Task: estimate the r²SCAN result for a thin film exposing the (101) face of cobalt distannide (about 8 Å thick, with Sc for the outermost Sn).
Answer: work function φ 3.86 eV

Q: What does PBEsol give for neutral interstitial Fe in tetragonal ordered LiFeP0.5As0.5 (space group P4mm) (24-atom cell)?
A: The density of states within about 0.4 eV of the Fermi energy is 0.588 states/eV per atom, the DOS spin polarization near EF is -25.05 %, the net μ_spin per cell is 4.12 Bohr magnetons and the largest atomic spin magnetic moment is 2.545 Bohr magnetons.

Q: What does PBEsol give for HfTiN (space group Cmmm)?
A: The cell volume per atom is 13.5 A^3/atom.

Task: estimate the PBEsol result for a neutral Rb vacancy in rock-salt RbBr (space group Fm-3m) (32-atom cell).
Answer: net μ_spin per cell 0.982 Bohr magnetons and largest atomic spin magnetic moment 0.074 Bohr magnetons

Task: estimate the HSE06@PBE result for the (100) surface of InBAsP (space group Pmn21) (3.7 Å film).
Answer: CBM depth below vacuum 3.84 eV

Q: What does revTPSS give for InGa3Sb4 (space group P-43m)?
A: The E_f is -0.07 eV atom⁻¹.

Task: estimate the PBE result for the B20 rhodium germanide(001) surface (9.7 Å film).
Answer: density of states within about 0.2 eV of the Fermi energy 0.552 states/eV per atom

Task: estimate the PBEsol result for orthorhombic ScGa2N3 (space group Cmc21).
Answer: frequency of the highest optical mode at Γ in the computed cell 647.7 cm-1